{"compound": "Sn2Si3Ge5", "space_group": "Cm", "system": "Bi substituting for Si (site 3 of 3), 1 in 9", "method": "PW91", "calculated energy separation between the highest filled and lowest empty states [eV]": 0.000}
{"compound": "InGa2As3", "space_group": "Cm", "method": "revPBE+D3", "calculated energy separation between the highest filled and lowest empty states [eV]": 0.030}
{"compound": "Ge5Si", "space_group": "P-3m1", "method": "BLYP", "calculated energy separation between the highest filled and lowest empty states [eV]": 0.000}
{"compound": "PbSnSTe", "space_group": "R3m", "system": "As-for-Te substitution (As_Te), 1/7 substitution", "method": "GGA-PBEsol", "calculated energy separation between the highest filled and lowest empty states [eV]": 0.000}
{"compound": "In3P2Sb", "space_group": "P3m1", "system": "Bi-for-Sb substitution (Bi_Sb), 1/4 substitution", "method": "HSE", "calculated energy separation between the highest filled and lowest empty states [eV]": 0.094}
{"compound": "ordered Sn0.5Si0.5O2", "space_group": "Cmmm", "system": "N-for-O substitution (N_O) (next to 1 Si), +0.8% biaxial strain in the (001) plane ({001} in the parent tetragonal cell), 1/16 doping", "method": "PBE0@PBE", "calculated energy separation between the highest filled and lowest empty states [eV]": 3.102, "total magnetization of the cell [μB]": 1, "maximum local spin moment [μB]": 0.270}
{"compound": "SnGeBi4Se4Te4", "system": "neutral vacancy on the Te sublattice (V_Te) (site 4 of 4) in a sheet, 28 atoms per supercell", "method": "r²SCAN", "calculated energy separation between the highest filled and lowest empty states [eV]": 0.000}
{"compound": "MgGeN2", "space_group": "R3m", "system": "O substituting for N (next to 1 Ge), 1 in 32", "method": "GGA-PBE", "calculated energy separation between the highest filled and lowest empty states [eV]": 0.000}
{"compound": "ordered Ga0.5Al0.5N", "space_group": "P3m1", "system": "neutral Al self-interstitial (Al_i), 36 atoms per supercell", "method": "PBE0@PBE", "calculated energy separation between the highest filled and lowest empty states [eV]": 1.734, "total magnetization of the cell [μB]": 1, "maximum local spin moment [μB]": 0.158}
{"compound": "ordered Sn0.25Si0.75O2", "space_group": "Immm", "system": "neutral vacancy on the Si sublattice (V_Si) (4-fold site), 36 atoms per supercell", "method": "HSE", "calculated energy separation between the highest filled and lowest empty states [eV]": 0.000, "maximum local spin moment [μB]": 0.446}
{"compound": "Cd3Hg2S3Se2", "space_group": "R3m", "method": "GGA-PBE", "calculated energy separation between the highest filled and lowest empty states [eV]": 0.000}
{"compound": "ordered InAs0.25P0.75", "space_group": "P-43m", "system": "neutral In on the As site (In_As), 32 atoms per supercell", "method": "GGA-PBEsol", "remark": "doubtful: the moment doesn't fit the electron count, so bands are partly filled on this k-mesh", "calculated energy separation between the highest filled and lowest empty states [eV]": 0.000}